Calculated properties

gas-phase reaction Ru(C2H5)Cp(CO)2 + Si(NH2)(OSiH3)3 → Ru(NH2)Cp(CO)2 + Si(OSiH3)3(CH2CH3), second reactant: a molecular model of an amino group on oxide; surface modeled: silicon oxynitride / ωB97X-D3(BJ) / Ru-N distance (new bond in the first product) 2.08 Å / Ru-N Mayer bond order (new bond in the first product) 0.93 / Hirshfeld charge on the Ru in the first product 0.37 e / Si-C distance (new bond in the second product) 1.84 Å / Si-C Mayer bond order (new bond in the second product) 1.16 / Hirshfeld charge on the Si at the reaction site in the second product 0.56 e